{"formula": "Mn2GaAlO5", "sg": "P63/mmc", "xc": "r2SCAN meta-GGA", "magnetization M [Bohr magnetons per atom]": 0.0}
{"formula": "MnAuAl4", "sg": "I422", "case": "+1.5% uniaxial deformation along [001]", "xc": "r2SCAN meta-GGA", "magnetization M [Bohr magnetons per atom]": 0.4}
{"formula": "PbFe2OS2", "sg": "Pmmn", "xc": "SCAN", "magnetization M [Bohr magnetons per atom]": 1.3}
{"formula": "SrCo4O7", "sg": "C2/c", "xc": "r2SCAN meta-GGA", "magnetization M [Bohr magnetons per atom]": 0.0}